LaYAgZn in F4̄3m, #216
functional: mBEEF
DOS near E_F (about ±0.2 eV): 0.717 states/eV per atom
average Fermi velocity: 4.234 10⁵ m/s

BiSbSe3 in P21/m
functional: DD-RSH-CAM
calculated minimum vertical band gap: 0.998 eV

K2PtCl4 in P4/mmm
functional: PET-OMAD-S (machine-learned potential)
remark: without LO-TO splitting
highest-frequency Γ mode without LO–TO splitting: 334 cm⁻¹
measured: highest zone-centre phonon = 333 cm⁻¹ (vibrational spectroscopy)

Sr₂Ru₂NiIrAs₄ in C222, #21
functional: rev-vdW-DF2
volume per atom: 20 Å³/atom

Ta3Rh in Pm-3n
functional: MS2
DOS near E_F (about ±0.2 eV): 0.489 states/eV per atom

Nb2WAlC2 in P63mc
functional: r2SCAN meta-GGA
intrinsic resistivity at 300 K: 67 μΩ·cm

Zr₆CN₅ in P3̄1m, #162
functional: DFT (PBEsol)
intrinsic resistivity at 300 K: 21 μΩ·cm

Y₆BiO₁₂ in R3̄, #148, uniaxially strained by -2.4% along [0001]
functional: MACE-MPA-0 (machine-learned potential)
remark: without LO-TO splitting
highest-frequency Γ mode without LO–TO splitting: 618 cm⁻¹

MgLaAuP₂ in P3m1, #156
functional: DFT-LDA
remark: without LO-TO splitting
highest-frequency Γ mode without LO–TO splitting: 336 cm⁻¹

K4H2ClBr in P2/m, +3% biaxial strain in the (001) plane
functional: PBEsol+D3
volume per atom: 28 Å³/atom

ordered Ta₃Te₁.₅S₀.₅ in Amm2, #38, -3% axial strain along [010] at fixed cross-section
functional: r²SCAN+D3(BJ)
nearest-neighbor distance averaged over all atoms: 2.711 Å
shortest center-to-vertex distance in the S coordination polyhedron: 2.532 Å
maximum distance from S to its first-shell neighbors: 2.597 Å

Cs₂KCl₃ in P3̄m1, #164
functional: DFT-LDA
effective mass of electrons: 0.39 m_e